DFT results

| Formula | Symmetry | Case | Theory | Result |
|---|---|---|---|---|
| Sc$_{3}$Zn$_{9}$Al$_{2}$ | C2/m, No. 12 | neutral zinc on the aluminum site, 28-atom host supercell | DFT-HSE06 | electronic DOS in a window of about ±0.4 eV centered on the Fermi energy 0.340 states/eV per atom |
| Pd$_{2}$F$_{5}$ | P-1, No. 2 | neutral vacancy on the palladium sublattice (site 2 of 2), 28-atom host supercell | DFT-r2SCAN | electronic DOS in a window of about ±0.4 eV centered on the Fermi energy 0.364 states/eV per atom |
| TiPtSi | P6$_{3}$mc, No. 186 | - | mBEEF | electronic DOS in a window of about ±0.4 eV centered on the Fermi energy 0.386 states/eV per atom |
| Y$_{6}$Ga$_{2}$O | Fm-3m, No. 225 | - | DFT-PBEsol | electronic DOS in a window of about ±0.4 eV centered on the Fermi energy 0.847 states/eV per atom |
| MgRh2Si | Fm-3m | - | SCAN | electronic DOS in a window of about ±0.4 eV centered on the Fermi energy 0.319 states/eV per atom |
| γ-TiAl | - | zirconium at the titanium position, on 1 of 16 sublattice sites | DFT-r2SCAN | electronic DOS in a window of about ±0.4 eV centered on the Fermi energy 0.814 states/eV per atom |
| Ti2V2CN3 | R-3m | B substituting for N (next to 6 V), 1 in 12 | DFT-r2SCAN | electronic DOS in a window of about ±0.4 eV centered on the Fermi energy 0.488 states/eV per atom |
| Ni10InSn5 | Immm | - | DFT-PBEsol | electronic DOS in a window of about ±0.4 eV centered on the Fermi energy 0.583 states/eV per atom; VRH shear modulus G 43.55 GPa; Hill-averaged Young's modulus 119.6 GPa; ω$_{max}$(Γ) of the simulation cell 269.0 1/cm; isotropic Poisson ratio (VRH) 0.373; longitudinal wave speed c$_{L}$ in a polycrystal 4.718 km s⁻¹ |
| CoMg$_{4}$Zn$_{4}$ | P-6, No. 174 | - | r2SCAN-L | electronic DOS in a window of about ±0.4 eV centered on the Fermi energy 0.495 states/eV per atom |
| CoGa$_{4}$Al | I4/mcm, No. 140 | tin at the aluminum position, on 1 of 4 sublattice sites | DFT (LDA) | electronic DOS in a window of about ±0.4 eV centered on the Fermi energy 0.361 states/eV per atom |
| L12 NbRu$_{3}$ | - | silver at the ruthenium position, on 1 of 24 sublattice sites | DFT-HSE06 | electronic DOS in a window of about ±0.4 eV centered on the Fermi energy 0.786 states/eV per atom |
| In$_{4}$BSb$_{5}$ | Cm, No. 8 | neutral oxygen interstitial, 30-atom host supercell | TM | electronic DOS in a window of about ±0.4 eV centered on the Fermi energy 0.033 states/eV per atom |